DFT results

When orthorhombic Ti₃TaNi₂ (space group Fmm2, orthorhombic) is calculated with DFT-r2SCAN, the heat of formation is -0.27 eV atom⁻¹.
We ran DFT-PBEsol on Sr2Hf3S8 (space group C2/m) (at 2 GPa) and found that its lowest optical-branch frequency at the BZ center (negative for an imaginary mode) is 58.67 cm^-1, its average ε∞ is 6.868 and its direction-averaged n(0) is 2.621.
When monoclinic TiMoS₃Se (space group Cm, monoclinic) is calculated with optB88-vdW, the electronic DOS in a window of about ±0.2 eV centered on the Fermi energy is 0.590 states/eV per atom.
We ran MACE-MPA-0 (machine-learned potential) on HfZr3Zn4 (space group Im-3m) and found that its average volume per atom is 18.4 Å³ per atom.